r²SCAN predicts that Cl substituting for Cu at the coincidence interface of Al-terminated θ-CuAl2(001) with Ti(0001) (areal solute density 1/1.08 nm⁻², commensurate 3:15 surface cells, θ = 15°, ε(Ti) = 0.1%, -3.6%) (remark: not checked against measurements; an idealized interface, with no sites tried inside the Ti; the partner has distorted; may depend strongly on the coverage; the host has moments that may be an artifact; the interface was relaxed in a higher electronic state; the conductor would break within itself first; the fracture surfaces are metastable) has a free-surface segregation energy from its most stable form, off the lattice sites beside an empty Cu site, in bulk CuAl2 (negative if bound) (solute on the CuAl2 fracture surface) of -3.13 eV.